DFT results

Calculations on Ir_4 cluster on the clean GaN(10-10) surface (unreacted on the surface) with HSE06+D3(BJ)//r²SCAN+rVV10 (remark: the same calculation in r2SCAN+rVV10 missed its lab check; a larger cell may hold a lower, longer shape; the flat form isn't level) yield an energy of the heaped or upright form less the flat-lying form of 0.53 eV. With GGA-PBEsol, we obtain for Mn_5/ML-WS2 (ML = monolayer) (unreacted on the surface) (remark: the same calculation in r2SCAN+rVV10 missed its lab check; the flat form isn't level) an energy of the heaped or upright form less the flat-lying form of -1.13 eV. With RPBE, we obtain for a 6-atom W cluster on TiN(111) capped by 1 ML O occupying the N sites of the following layer (unreacted on the surface) (remark: the same calculation in r2SCAN+rVV10 missed its lab check; an idealized termination) an energy of the heaped or upright form less the flat-lying form of -0.75 eV. With r²SCAN+rVV10, we obtain for Rh4/Rh(111) (unreacted on the surface) (remark: this method missed its lab check; the slab's magnetism may be an artefact; its magnetic state differs between methods) an energy of the heaped or upright form less the flat-lying form of 1.40 eV. With GGA-PBEsol, we obtain for Au_2/ML-MoS2 (ML = monolayer) (unreacted on the surface) (remark: the same calculation in r2SCAN+rVV10 missed its lab check) an energy of the heaped or upright form less the flat-lying form of -0.37 eV. With GGA-PBEsol, we obtain for a 4-atom Mo cluster on Cu(111) (unreacted with the surface) (remark: the same calculation in r2SCAN+rVV10 missed its lab check) an energy of the heaped or upright form less the flat-lying form of 1.29 eV. Calculations on Mn_2/ML-WSe2 (ML = monolayer) (unreacted on the surface) with r²SCAN+rVV10 (remark: this method missed its lab check; the heaped form may be barely stable, or a saddle) yield an energy of the heaped or upright form less the flat-lying form of 0.52 eV. With GGA-PBEsol, we obtain for the Sn cluster of 4 atoms on the hydroxylated α-Al2O3(0001) surface, with 15.3 bridging OH per nm² (unreacted on the surface) (remark: the same calculation in r2SCAN+rVV10 missed its lab check; may include a change of the surface itself; the flat form isn't level) an energy of the heaped or upright form less the flat-lying form of -0.16 eV. Calculations on a 5-atom Cu cluster on β-Si3N4(0001) with 6.0 Si-H and 6.0 NH per nm² (unreacted on the surface) with GGA-PBEsol (remark: the same calculation in r2SCAN+rVV10 missed its lab check; rests on an intact structure that is metastable against reacting with the surface; the flat form may be barely stable, or a saddle; the flat form isn't level) yield an energy of the heaped or upright form less the flat-lying form of -0.71 eV. Calculations on Ru4/Ru(0001) (unreacted on the surface) with RPBE (remark: the same calculation in r2SCAN+rVV10 missed its lab check; a larger cell may hold a lower, longer shape) yield an energy of the heaped or upright form less the flat-lying form of 1.29 eV. Calculations on a 2-atom Cu cluster on monolayer 1T-HfS2 (unreacted with the surface) with HSE06+D3(BJ)//r²SCAN+rVV10 (remark: the same calculation in r2SCAN+rVV10 missed its lab check; the program warned about an electronic state) yield an energy of the heaped or upright form less the flat-lying form of 0.77 eV. Calculations on Ta(110)-supported Rh6 cluster (unreacted on the surface) with RPBE (remark: the same calculation in r2SCAN+rVV10 missed its lab check) yield an energy of the heaped or upright form less the flat-lying form of 3.30 eV. Calculations on Cu_2 on Cl-terminated Si(100)-(2×1), one Cl per dimer atom (unreacted on the surface) with HSE06+D3(BJ)//r²SCAN+rVV10 (remark: the same calculation in r2SCAN+rVV10 missed its lab check; an atom lies within the surface; rests on an intact structure that is metastable against reacting with the surface) yield an energy of the heaped or upright form less the flat-lying form of 1.56 eV. Calculations on a 4-atom Al cluster on bare β-Mo2N(001) (unreacted with the surface) with r²SCAN+rVV10 (remark: this method missed its lab check; the slab's magnetism may be an artefact) yield an energy of the heaped or upright form less the flat-lying form of 1.36 eV. With rev-vdW-DF2, we obtain for an adsorbed gold cluster of 2 atoms on clean monoclinic HfO2(-111) (unreacted on the surface) (remark: the same calculation in r2SCAN+rVV10 missed its lab check) an energy of the heaped or upright form less the flat-lying form of 0.59 eV. Calculations on a 2-atom Ir cluster on bare WC(0001), ending in W (unreacted with the surface) with r²SCAN+rVV10 (remark: this method missed its lab check) yield an energy of the heaped or upright form less the flat-lying form of 4.45 eV.